Simulation summary

Compound & Case & Functional & Remark & Segregation energy relative to a substitutional site in bulk WSi₂ (negative = favorable segregation) [eV] \\
\hline
Si-site B at the symmetric tilt grain boundary with (114) boundary plane and [1-10] tilt axis in C11b WSi₂ & Si-site substitution at the loosest site, GB area per solute 0.82 nm² & r2SCAN & not checked against measurements & -1.05 \\